At the SevenNet-0 (machine-learned potential) level, the (010) face of Ca$_{2}$AlGeAs [P2$_{1}$/m, #11] (12.7 Å film) shows a surface energy of 0.71 J m-2. At the HISS+SOC level, Al5P2Sb3 [Imm2] shows a computed largest gap near E$_{F}$ of 1.221 eV and a computed highest occupied to lowest unoccupied eigenvalue gap of 1.221 eV. According to LDA, the (100) face of Ni$_{2}$HfGe$_{2}$ [P4/nmm, #129] (7.5 Å film) has a DOS within ~0.2 eV of E$_{F}$ of 0.637 states/eV per atom. At the HSE12s level, La$_{6}$Ge$_{2}$AsTe$_{3}$ [P$\bar{1}$, #2] shows a DOS within ~0.4 eV of E$_{F}$ of 0.221 states/eV per atom. According to LDA, Sc$_{2}$Co$_{3}$Ga [P6$_{3}$/mmc, #194] has a computed band-gap energy of 0.00 eV. At the PBEsol level, Ba$_{2}$SeS$_{3}$ [P1, #1] (remark: doubtful) shows an ε(0) of 11.5. At the PBEsol level, Zn4Al [C2/m] shows a cell volume per atom of 14.6 Å³ per atom. At the r2SCAN level, a neutral Ag vacancy in Mg2Au9Ag [P4/mmm] (48-atom cell, from the pure elements) shows an energy of formation of 0.55 eV. At the HSE06 level, neutral B in an interstitial position in La$_{2}$Zn$_{4}$Ga$_{3}$Sn [P$\bar{4}$m2, #115] (30-atom cell) shows a DOS within ~0.4 eV of E$_{F}$ of 0.280 states/eV per atom. At the HSE06 level, the (010) face of Cu$_{2}$ZnSiO$_{4}$ [C2/m, #12] (5.6 Å film) shows an EA of 3.13 eV. At the SevenNet-0 (machine-learned potential) level, the (100) face of Ti$_{2}$Co$_{2}$In [P4/mbm, #127] (10.5 Å film) shows a surface energy of 1.40 J m-2. According to HSE06, the (001) face of pyroxene-type FeGeO$_{3}$ (7.5 Å film) (remark: doubtful) has an EA of 4.45 eV. According to HISS, Pt$_{3}$In$_{2}$ [P6$_{3}$/mmc, #194] (remark: doubtful) has a DOS within ~0.4 eV of E$_{F}$ of 0.142 states/eV per atom. According to HSE12, the (010) surface of Mg2Zn2S3Te [Cm] (4.0 Å film) has a computed E$_{g}$^dir of 4.362 eV. According to r2SCAN, Pd9Au2Zn [P4/mmm] has a DOS within ~0.4 eV of E$_{F}$ of 0.996 states/eV per atom. According to r²SCAN+D3(BJ)-ATM, Rh$_{5}$Zn [P4/mmm, #123] has a cell volume per atom of 13.6 Å³ per atom. At the r2SCAN level, BeGaSiN3 [Cc] shows a directional harmonic mean hole mass ⟨1/m$_{h}$*⟩⁻¹ of 0.810 m_0, a Voigt–Reuss–Hill shear modulus of 153.4 GPa, a VRH-averaged elastic modulus E of 373.1 GPa, a ν$_{H}$ of 0.216, an isotropic aggregate V$_{P}$ of 9.783 km s⁻¹ and a polycrystalline shear wave velocity of 5.888 km s⁻¹. At the r2SCAN level, a neutral Ir antisite on the Rh site in Ti$_{2}$Ir$_{3}$Rh$_{3}$ [P$\bar{6}$m2, #187] (24-atom cell, from the pure elements) shows an energy of formation of -0.10 eV. According to LDA, the (010) face of La$_{2}$Co$_{2}$Ge$_{2}$N [C2/m, #12] (5.9 Å film) has a workfunction of 3.80 eV. At the LDA level, Zn at the In position (next to 4 As) in In$_{5}$As$_{3}$S$_{3}$ [Pm, #6] (1 in 15) (remark: doubtful: it includes the strain energy of another functional's geometry) shows a substitution energy of 0.46 eV. At the r2SCAN level, Ge at the Si position in Zr$_{5}$Si$_{3}$ [P$\bar{3}$1m, #162] (1 in 18) shows a unit-cell parameter a of 8.003 angstrom, a c of 5.570 angstrom, a ⟨d$_{NN}$⟩ (dopant site, 11-fold coordination) of 2.950 angstrom and a change in average atomic volume of 0.169 %. According to HSE06, BaSr$_{8}$MgLa$_{2}$ [Imm2, #44] (remark: doubtful: it includes the strain energy of another functional's geometry) has a formation energy per atom of 0.13 eV atom⁻¹. At the HSE06 level, the (11-20) surface of Cd4SnS4Se [R3m] (7.8 Å film) shows an EA of 4.08 eV. At the PBEsol level, Ir4PdNiSi4 [C2/m] shows a formation energy per atom of -0.58 eV atom⁻¹. According to r²SCAN+D3(BJ), a nanosheet of PtS$_{2}$Cl$_{2}$ [C2/m, #12] (4 layers) has an energy of cleavage of 0.31 J m-2. According to HSE06, the (001) surface of Hf5Bi4 [I4/m] (5.7 Å film) has a DOS within ~0.2 eV of E$_{F}$ of 0.489 states/eV per atom. At the HSE06 level, Se substituting for S in CsRbS2 [Imm2] (12.5% Se) shows a unit-cell parameter a of 5.154 angstrom, a cell parameter along the b axis of 7.232 angstrom, a c of 8.926 angstrom, an average distance from the impurity site to its closest neighbour of 2.252 angstrom and a change in average atomic volume of 1.750 %. According to r²SCAN+rVV10, InSeO3F (010) [P21/m] (slab thickness = 10.2 Å) has an IP of 7.27 eV. At the PBEsol level, Ir at the Nb position in Nb$_{3}$S$_{4}$ [P6$_{3}$/m, #176] (1 in 12) shows a substitution energy of 3.23 eV. According to optB88-vdW, a neutral Cu antisite on the In site in Y$_{3}$Cu$_{2}$In$_{3}$ [P31m, #157] (24-atom cell) has a DOS within ~0.4 eV of E$_{F}$ of 0.688 states/eV per atom. According to r2SCAN, the (100) surface of TlSe-type InGaTe2 [I4/mcm] (4.1 Å film) has an avg. NN distance r$_{NN}$ of 2.840 angstrom, a z$_{max}$ − z$_{min}$ of the slab's atomic positions of 2.824 angstrom and a minimum interatomic distance of 2.655 angstrom. According to HSE06, D019 Mg3Y [P63/mmc] has a DOS within ~0.4 eV of E$_{F}$ of 0.618 states/eV per atom.